Computed values

According to transition-state theory on ωB97M-V//r2SCAN+rVV10, the reaction benzaldehyde → C7H6O* (in which the surface's O-Si bond parts) on amorphous SiO2 surface with an OH density of 4.1 nm⁻² (surface cell area 1.45 nm², p = 10 Pa) (remark: r2SCAN+rVV10 missed its lab check on sticking probabilities; one patch of a glass that a learned potential made; the slab has a lower form) has a log10 of the site-normalised net rate (s⁻¹) at 150 °C, parallel reactions not considered of -12.3, a log10 of the site-normalised net rate (s⁻¹) at 250 °C, parallel reactions not considered of -10.0, a log10 of the site-normalised net rate (s⁻¹) at 350 °C, parallel reactions not considered of -8.7 and a log10 of the site-normalised net rate (s⁻¹) at 450 °C, parallel reactions not considered of -7.7.